Simulation summary

Sr2Cu2AsP (P-6m2, #187)
functional: r²SCAN
bulk modulus K: 68 GPa

UTeS (Pnma, #62)
functional: r²SCAN
mean atoms-in-molecules (AIM) charge on U: 1.95 e
mean atoms-in-molecules (AIM) charge on Te: -0.84 e
mean atoms-in-molecules (AIM) charge on S: -1.11 e

K3AmF7 (Cm)
functional: r²SCAN
E_form: -3.31 eV/atom

CaRh6SiSb3 (P-6m2, #187)
functional: r²SCAN
shear modulus: 72.0 GPa
Young's modulus: 189 GPa
Poisson's ratio: 0.31
density ρ: 9.30 g/cm³
hydrostatic bulk modulus: 170 GPa
universal anisotropy index A^U: 0.10

Mg4Au3As (magnesium gold arsenide) (R-3m, #166)
functional: r²SCAN
Drude plasma energy ħΩ_p: 6.19 eV
root-mean-square Fermi velocity: 9.72 ×10⁵ m/s
resistivity–mean free path product (ρλ): 12.9 ×10⁻¹⁶ Ω m²
min. plasma freq.: 6.10 eV
largest principal plasma frequency: 6.24 eV
ρ_0λ along the best axis: 12.7 ×10⁻¹⁶ Ω m²

intermetallic LaEuPd2 (Amm2, #38)
functional: r²SCAN
bulk resistivity times mean free path along the axis where the product is largest: 20.9 ×10⁻¹⁶ Ω m²
spin polarization of the current: -12 %

C14 ScRu2
functional: r²SCAN
mean atoms-in-molecules (AIM) charge on Sc: 1.59 e
mean atoms-in-molecules (AIM) charge on Ru: -0.80 e

La3PuO7 (lanthanum plutonium oxide) (Cmcm, #63)
functional: r²SCAN
nearest-neighbour Pu–O distance: 2.11 Å
nearest-neighbour La–O distance: 2.35 Å

intermetallic V3W3Mo2 (Immm, #71)
functional: r²SCAN
interband part of Im ε(ω) at a photon energy of 0.5 eV: 60
interband part of Im ε(ω) at a photon energy of 0.75 eV: 40
interband part of Im ε(ω) at a photon energy of 1 eV: 35
interband part of Im ε(ω) at a photon energy of 1.25 eV: 36
interband part of Im ε(ω) at a photon energy of 1.5 eV: 32
interband part of Im ε(ω) at a photon energy of 2 eV: 26

MgPaBr6 (magnesium protactinium bromide) (C2/m, #12)
functional: r2SCAN+rVV10
nearest-neighbour Mg–Br distance: 2.66 Å
nearest-neighbour Pa–Br distance: 2.77 Å

La(SeO3)Cl (Pnma, #62)
functional: r²SCAN
a-axis hole mass m_h,a: 7.8 m0
b-axis hole effective mass: 15 m0
hole mass parallel to the c-axis: 19 m0

Sr2Pd4Ge3Bi (P-4m2, #115)
functional: r²SCAN
Drude plasma energy ħΩ_p: 4.61 eV
root-mean-square Fermi velocity: 6.19 ×10⁵ m/s
resistivity–mean free path product (ρλ): 15.0 ×10⁻¹⁶ Ω m²
min. plasma freq.: 2.50 eV
largest principal plasma frequency: 5.37 eV
ρ_0λ along the best axis: 11.3 ×10⁻¹⁶ Ω m²